First-principles data

Formula	Space group	experimental value	Theory	Calculated E_gap [eV]
TiSnGe2Se6	R3	-	an optimally tuned hybrid with spin-orbit coupling	1.0
YFeO3	P63cm	YFeO3 (Pnma): band gap 2.6 eV (n-type)	r2SCAN+U	2.0